an O vacancy near the interface of amorphous Al2O3 on amorphous In3GaZn2O8, 2.2 Å into the amorphous Al2O3 from interface 1 by TASK (remark: one site in one model; one charge is only metastable; a nearby site is lower; a lower state of another sort isn't counted; a lower structure may be missing; the same calculation in HSE06 missed its lab check) -> E(+2/+1) − E_V, with E_V of amorphous In₃GaZn₂O₈ 2.58 eV, E(+2/0) − E_V, with E_V of amorphous In₃GaZn₂O₈ 2.24 eV
an O vacancy with added S near the interface of amorphous HfO2 on amorphous In3GaZn2O8, 0.1 Å into the amorphous HfO2 from interface 1 by HSE (remark: one site in one model; a metastable level; the glass itself may hold the carrier; includes a wider rearrangement of the stack; this method missed its lab check) -> E(+4/+3) − E_V, with E_V of amorphous In₃GaZn₂O₈ 1.80 eV